Calculated properties

| Crystal | Symmetry | Case | Method | Remark | Result |
|---|---|---|---|---|---|
| Sc2Co2Zn | - | (100) film, about 10 Å thick (on the ordered crystal's own axes), with Mn for the outermost Co | HSE06 | - | D(E) averaged from about 0.2 eV below to about 0.2 eV above E_F 0.472 states/eV per atom; electron spin polarization in an energy window around E_F -6.24 %; maximum site-projected spin moment 3.958 μB |
| Au₂Al | Pnma | (100) surface, 10.2 Å film | HSE06 | doubtful | D(E) averaged from about 0.2 eV below to about 0.2 eV above E_F 0.286 states/eV per atom |
| AuAg₂Sn₄ | C2/m | (001) surface, 16.6 Å film | r²SCAN | - | D(E) averaged from about 0.2 eV below to about 0.2 eV above E_F 0.385 states/eV per atom |
| V₃Cr₂Al₂ | R3̄m | - | r²SCAN | doubtful | D(E) averaged from about 0.2 eV below to about 0.2 eV above E_F 0.634 states/eV per atom; electron spin polarization in an energy window around E_F 49.50 %; maximum site-projected spin moment 2.390 μB |
| Ag2Zn8Ga | C2/m | (100) surface, 13.4 Å film | PBEsol | - | D(E) averaged from about 0.2 eV below to about 0.2 eV above E_F 0.309 states/eV per atom |
| Mg₂CuNiGe₂ | - | slab model of the (010) surface, about 12 Å thick ({001} on the underlying tetragonal axes), with In for the outermost Mg | PBEsol | doubtful | D(E) averaged from about 0.2 eV below to about 0.2 eV above E_F 0.566 states/eV per atom |
| WFe2Al | P4/mmm | (110) surface, 16.1 Å film | LDA | - | D(E) averaged from about 0.2 eV below to about 0.2 eV above E_F 0.747 states/eV per atom |
| VWMoRu | F4̄3m | - | HSE06 | - | D(E) averaged from about 0.2 eV below to about 0.2 eV above E_F 0.799 states/eV per atom; ⟨v_F⟩ 3.877 10⁵ m/s |
| Pt₂Au₃Ag₂ | C2/m | (001) surface, 17.0 Å film | optB88-vdW | - | D(E) averaged from about 0.2 eV below to about 0.2 eV above E_F 0.479 states/eV per atom |
| BaNi₂Si | - | slab model of the (100) surface, about 10 Å thick, with Sr for the outermost Ba | PBEsol | - | D(E) averaged from about 0.2 eV below to about 0.2 eV above E_F 0.559 states/eV per atom |
| Ti₂In₅ | P4/mbm | (100) surface, 5.0 Å film | PBEsol | - | D(E) averaged from about 0.2 eV below to about 0.2 eV above E_F 1.429 states/eV per atom |
| Fe₆Ga₂Al | C2/m | - | r²SCAN | - | D(E) averaged from about 0.2 eV below to about 0.2 eV above E_F 0.348 states/eV per atom; electron spin polarization in an energy window around E_F -16.75 %; maximum site-projected spin moment 2.726 μB |
| Pd₂AuCu₃ | P4/mmm | - | SOGGA | - | D(E) averaged from about 0.2 eV below to about 0.2 eV above E_F 0.289 states/eV per atom |
| Ni4S | - | (001) film, about 10 Å thick, with Pd for the outermost Ni | rMS-RPBEl | - | D(E) averaged from about 0.2 eV below to about 0.2 eV above E_F 0.794 states/eV per atom |
| CaLa4Au5 | - | (110) film, about 10 Å thick ({110} on the underlying cubic axes) | r²SCAN | - | D(E) averaged from about 0.2 eV below to about 0.2 eV above E_F 0.771 states/eV per atom |
| GaAl₃N₃As | P3m1 | - | HSE03+SOC | - | D(E) averaged from about 0.2 eV below to about 0.2 eV above E_F 0.056 states/eV per atom |
| LaAuGaAl₂ | Imm2 | - | r²SCAN | - | D(E) averaged from about 0.2 eV below to about 0.2 eV above E_F 0.248 states/eV per atom |
| Ir₄CuAl₅ | P4/mmm | (101) surface, 8.8 Å film | r2SCAN+D3(BJ) | - | D(E) averaged from about 0.2 eV below to about 0.2 eV above E_F 0.433 states/eV per atom |
| Ti₂InN | R3m | - | r²SCAN | - | D(E) averaged from about 0.2 eV below to about 0.2 eV above E_F 0.533 states/eV per atom; ⟨v_F⟩ 3.009 10⁵ m/s |
| BaSrMgPd | R3m | (11-20) surface, 4.6 Å film | TASK | - | D(E) averaged from about 0.2 eV below to about 0.2 eV above E_F 0.431 states/eV per atom |
| TiV₂Si₆ | C222 | (001) surface, 12.8 Å film | r²SCAN | - | D(E) averaged from about 0.2 eV below to about 0.2 eV above E_F 0.549 states/eV per atom |
| Ba₃IrO₆ | C2/m | (010) surface, 12.0 Å film | PBEsol | not the ground state | D(E) averaged from about 0.2 eV below to about 0.2 eV above E_F 0.320 states/eV per atom; electron spin polarization in an energy window around E_F 8.88 %; maximum site-projected spin moment 1.204 μB |
| V₉Mo₂ | C2/m | (110) surface, 11.9 Å film | r²SCAN | - | D(E) averaged from about 0.2 eV below to about 0.2 eV above E_F 1.281 states/eV per atom |
| HfVS₂Se₂ | Pm | 2D form, 1 layer | r²SCAN | - | D(E) averaged from about 0.2 eV below to about 0.2 eV above E_F 0.265 states/eV per atom; electron spin polarization in an energy window around E_F 65.89 %; maximum site-projected spin moment 1.341 μB |